How well do first-principles methods describe MnSe (P63/mmc)?

Lattice constant a
- calculated, PBEsol: 3.677 Å
- experiment: 3.87 Å (NiAs type, powder, 4.2 K, neutron diffraction)

Lattice constant c
- calculated, PBEsol: 6.046 Å
- experiment: 6.3 Å (NiAs type, powder, 4.2 K, neutron diffraction)